a (001)-oriented ordered Ti3Si4Te0.5S0.5 surface (Imm2) was studied in DFT (r2SCAN), where its surface energy γ equals 0.14 J/m^2.